Task: estimate the HSE result for a (11-20)-oriented surface of ordered Sc0.5Al0.5N (P3m1, #156) (slab thickness = 10.0 Å).
Answer: E_vac − E_VBM 4.94 eV

Task: estimate the PBE+D3(BJ) result for a nanosheet of ordered SnS1.25Se0.75 (Pm, #6) (number of layers: 2) (remark: doubtful).
Answer: E_vac − E_VBM 6.04 eV